First-principles data

compound; symmetry; functional; refractive index at long wavelengths; electronic permittivity; refractive index at 589 nm; birefringence at long wavelengths; birefringence at 589 nm; onset of direct absorption at 1 per μm [eV]
monoclinic CaMo(BO3)2; C2/c; r²SCAN+U shifted to the HSE06 gap; 1.93; 3.72; 2.06; 0.118; 0.190; 2.16